Formula; Space group; System; Method; Remark; Result
WRh5; P-62m; (10-10) surface, 4.1 Å film; r2SCAN+D3(BJ)-ATM+SOC; -; density of electronic states g(E) within roughly 0.2 eV on either side of the Fermi level 1.461 states/eV per atom
Sb4Te3; R-3m; (11-20) surface, 4.3 Å film; PET-OMat-S (machine-learned potential); -; surface energy 0.2 J m-2
Ge2Te3; R-3m; -; rev-vdW-DF2; -; density of electronic states g(E) within roughly 0.2 eV on either side of the Fermi level 0.617 states/eV per atom
RhNiP; P-62m; -; r2SCAN+rVV10; -; theoretical energy band gap 0.0 eV
ordered Mg0.5Cd0.5O(010) slab; Pmmn; 6.7 Å thick layer; r²SCAN; -; surface energy 0.8 J m-2
HgHI; P1; sheet, 2 layers; HSE06+D3; doubtful; electron affinity 4.1 eV
LiNO3; C2/c; point defect F(O), 1-in-18 replacement; PBE0@PBE; -; "theoretical widest DOS gap near the Fermi level EF 3.856 eV; theoretical gap between the highest occupied and lowest unoccupied levels 3.856 eV; total spin magnetic moment of the cell 1 μB; largest on-site spin moment 0.199 μB"
Hf2TiVO8; Pmmm; -; HSE06; -; largest on-site spin moment 0.825 μB